[band alignment in G0W0 (on r²SCAN's bands)] monoclinic Dy₃NTe₃ [P2₁/c, No. 14], (11-1)-oriented surface (remark: about 0.9 eV more on a face of like energy; 4f levels left out): E_vac − E_VBM at the G0W0 level = 5.85 eV, E_vac − E_CBM (G_0W_0) = 3.68 eV, energy barrier for hole injection from silicon at the most stable face in one-shot GW = -0.08 eV
[G₀W₀@r²SCAN, with the vacuum from r²SCAN] Aurivillius-phase SrBi2Ta2O9 [Cmc21], (100) surface: E_vac − E_VBM at the G0W0 level = 8.88 eV, E_vac − E_CBM (G_0W_0) = 4.70 eV; vs observed: SrBi2Ta2O9 (Cmc21): electron affinity 3.4 eV (film, XPS)
[band alignment in G0W0 (on r²SCAN's bands)] orthorhombic Ba2SiO4 [Pnma], (010) surface: E_vac − E_VBM at the G0W0 level = 7.15 eV, E_vac − E_CBM (G_0W_0) = -0.37 eV
[band alignment in G0W0 (on r²SCAN's bands)] tetragonal KMgAs [P4/nmm, No. 129], (001)-oriented surface: E_vac − E_VBM at the G0W0 level = 2.99 eV, E_vac − E_CBM (G0W0, most stable face) = 0.46 eV
[band alignment in G0W0 (on r²SCAN's bands)] orthorhombic GeSe₂ [Fdd2, No. 43], (010)-oriented surface, against: water (remark: about 0.4 eV more on a face of like energy): E_vac − E_VBM at the G0W0 level = 6.87 eV, E_vac − E_CBM (G_0W_0) = 3.94 eV, G0W0 driving force for oxygen evolution at pH 7 = 1.61 eV
[band alignment in G0W0 (on r²SCAN's bands)] CdSiAsP [I212121], (110) surface: E_vac − E_VBM at the G0W0 level = 5.98 eV, E_vac − E_CBM (G0W0, most stable face) = 4.02 eV
[G₀W₀@r²SCAN, with the vacuum from r²SCAN] triclinic GaAl₃O₆ [P-1, No. 2], (100)-oriented surface: E_vac − E_VBM at the G0W0 level = 10.15 eV, E_vac − E_CBM (G_0W_0) = 3.10 eV
[band alignment in G0W0 (on r²SCAN's bands)] rutile SnO₂, (110)-oriented surface: E_vac − E_VBM at the G0W0 level = 9.63 eV, E_vac − E_CBM (G_0W_0) = 6.23 eV; vs observed: SnO2 (P42/mnm): ionisation energy 7.9 eV, electron affinity 4.8 eV
[band alignment in G0W0 (on r²SCAN's bands)] tetragonal PrBi₂AuO₄ [P4/mmm, No. 123], (001)-oriented surface (remark: 4f levels left out): E_vac − E_VBM at the G0W0 level = 5.95 eV, E_vac − E_CBM (G_0W_0) = 4.15 eV, G₀W₀ band-edge margin for HER at pH 7 = -0.12 eV, G0W0 driving force for oxygen evolution at pH 7 = 0.69 eV, lower of the G0W0 driving forces for HER and OER on the most stable facet at pH 7 = -0.12 eV
[band alignment in G0W0 (on r²SCAN's bands)] Bi2WO6 [Aea2], (010) surface, against: GaAs: E_vac − E_VBM at the G0W0 level = 8.37 eV, E_vac − E_CBM (G_0W_0) = 4.94 eV, electron injection barrier from GaAs (G0W0) = -0.78 eV, G0W0 valence band offset (hole barrier) from GaAs = 2.64 eV, lower of the electron and hole barriers from GaAs (G0W0) = -0.78 eV
[band alignment in G0W0 (on r²SCAN's bands)] scheelite-type SrMoO₄ [I4₁/a, No. 88], (001)-oriented surface: E_vac − E_VBM at the G0W0 level = 8.65 eV, E_vac − E_CBM (G0W0, most stable face) = 2.47 eV
[band alignment in G0W0 (on r²SCAN's bands)] trigonal Ge₂As₂Te₅ [P-3m1, No. 164], (0001)-oriented surface: E_vac − E_VBM at the G0W0 level = 5.04 eV, E_vac − E_CBM (G0W0, most stable face) = 4.62 eV
[band alignment in G0W0 (on r²SCAN's bands)] trigonal BaMg₂P₂ [P-3m1, No. 164], (10-11)-oriented surface: E_vac − E_VBM at the G0W0 level = 4.47 eV, E_vac − E_CBM (G0W0, most stable face) = 2.32 eV
[band alignment in G0W0 (on r²SCAN's bands)] CdAlAsSe [R3m], (11-20) surface: E_vac − E_VBM at the G0W0 level = 6.54 eV, E_vac − E_CBM (G_0W_0) = 4.21 eV, G₀W₀ band-edge margin for HER at pH 7 = -0.19 eV, G0W0 driving force for oxygen evolution at pH 7 = 1.28 eV, lower of the G0W0 driving forces for HER and OER on the most stable facet at pH 7 = -0.19 eV
[band alignment in G0W0 (on r²SCAN's bands)] ZnAl2GeN4 [Pmn21], (010) surface (remark: about 0.6 eV less on a face of like energy): E_vac − E_VBM at the G0W0 level = 7.63 eV, E_vac − E_CBM (G0W0, most stable face) = 2.72 eV
[band alignment in G0W0 (on r²SCAN's bands)] BiNbO4 [I41/a], (001) surface: E_vac − E_VBM at the G0W0 level = 8.15 eV, E_vac − E_CBM (G_0W_0) = 3.88 eV